At the r2SCAN level, a neutral Ir-on-Li antisite (site 2 of 2) in Li3IrO4 (space group P-1) (32-atom cell) shows a mean outward shift of the defect site's first shell of neighbours of -0.091 Å and a largest shift of a host atom of 0.210 Å. At the HSE06 level, neutral antisite zirconium on the tin sublattice (ZrSn) (site 3 of 5) in rhombohedral ScZr$_4$Ni$_5$Sn$_5$ (space group R3m, no. 160) (45-atom cell, from the pure elements) (remark: doubtful: it includes the strain energy of another functional's geometry) shows a defect formation energy of 3.37 eV. According to PBEsol, monoclinic Cs$_2$SnHg$_2$Te$_4$ (space group C2/m, no. 12) has a bulk modulus of 21 GPa. At the r2SCAN+SOC level, the (100) surface of tetragonal ZrTaRu (space group I4mm, no. 107) (11.1 Å film) shows a work function of 3.86 eV. According to PBEsol, the (010) surface of monoclinic Cd$_4$HgS$_4$Se (space group Cm, no. 8) (4.2 Å film) has an ionization energy of 5.80 eV. At the HSE06 level, monoclinic Al$_5$P$_2$As$_2$Sb (space group Cm, no. 8) shows a theoretical band gap of 1.47 eV. At the r2SCAN+D3(BJ) level, the (001) surface of monoclinic NbWMo$_2$C$_2$ (space group P2$_1$, no. 4) (6.1 Å film) shows a work function of 3.92 eV. At the HSE06 level, the (110) surface of monoclinic La$_3$NTeSe (space group P2$_1$/m, no. 11) (7.6 Å film) shows a work function of 2.46 eV. At the HSE12 level, perovskite ZnGeO$_3$ (space group Pnma, no. 62) shows a theoretical widest gap near the Fermi level of 4.693 eV and a theoretical gap between filled and empty levels of 4.693 eV. At the PBEsol level, trigonal MgY$_2$Rh$_3$ (space group P$\bar{3}$m1, no. 164) (remark: without LO-TO splitting) shows a top optical phonon of 265 cm-1. According to LDA, trigonal TiRhP (space group P31m, no. 157) has a density of states within about 0.4 eV of the Fermi level of 0.693 states/eV per atom. According to vdW-DF-C09, a substitutional vanadium impurity at the zirconium site (site 2 of 2) in orthorhombic Zr$_3$Ni$_4$Bi$_2$Sb$_2$ (space group Fmm2, no. 42) (1 in 9) (remark: doubtful: it includes the strain energy of another functional's geometry) has a substitution energy of 2.42 eV. At the r2SCAN+SOC level, neutral interstitial hydrogen (H$_{i}$) in trigonal La$_{10}$Ge$_3$As$_3$ (space group P31m, no. 157) (48-atom cell) shows a density of states within about 0.4 eV of the Fermi level of 0.869 states/eV per atom. According to SevenNet-l3i5 (machine-learned potential), a neutral tungsten monovacancy (VW) in D022 WNi$_3$ (36-atom cell, W-rich) has a defect formation energy of 1.82 eV. According to r2SCAN+rVV10, a neutral aluminum monovacancy (VAl) (site 2 of 5) in rhombohedral Ni$_2$CuAl$_5$ (space group R3m, no. 160) (32-atom cell, from the pure elements) has a defect formation energy of 0.92 eV. According to LDA, the (110) surface of TaMoO4 (space group I41md) (9.7 Å film) (remark: doubtful: it includes the strain energy of another functional's geometry) has a surface energy of 1.62 J/m2. At the r2SCAN level, a substitutional indium impurity at the mercury site (InHg) (next to 1 S and 3 Se) in monoclinic Hg$_3$SSe$_2$ (space group Cm, no. 8) (1 in 18) shows a lattice constant a of 7.504 Å, a lattice constant b of 13.00 Å, a lattice constant c of 7.026 Å, a mean distance from the doped site to its 4 nearest neighbours of 2.601 Å and a change in volume per atom of 0.679 %. According to r2SCAN, a (110)-oriented film of Sc$_2$PtPd (about 9 Å thick, with Li for the outermost Pd) has a work function of 3.69 eV. At the PET-MAD-S 1.6 (machine-learned potential) level, Ta substituting for Zr in Hf3Zr2Ge3 (space group P63/mcm) (1 in 8) shows a substitution energy of 0.54 eV. At the LDA level, a neutral boron monovacancy (VB) in tetragonal CaPt$_2$B$_2$C (space group I4/mmm, no. 139) (30-atom cell) shows a density of states within about 0.4 eV of the Fermi level of 0.227 states/eV per atom. At the r2SCAN level, neutral antisite titanium on the aluminum sublattice (TiAl) in hexagonal Ti$_2$PtAl$_3$ (space group P6$_3$/mmc, no. 194) (36-atom cell, from the pure elements) (remark: doubtful) shows a defect formation energy of 0.82 eV. At the BLYP+U level, a substitutional nickel impurity at the silicon site (NiSi) in orthorhombic MgSiN$_2$ (space group Pna2$_1$, no. 33) (1 in 8) shows a net spin moment of the cell of 3.989 μB and a largest spin moment on one atom of 1.895 μB. According to vdW-DF-cx, the (100) surface of orthorhombic HgZn$_4$S$_3$Se$_2$ (space group Imm2, no. 44) (7.9 Å film) has a surface energy of 0.57 J/m2. According to r2SCAN, the (110) surface of tetragonal FePd$_2$Zn (space group P4/mmm, no. 123) (5.9 Å film) has a work function of 4.63 eV.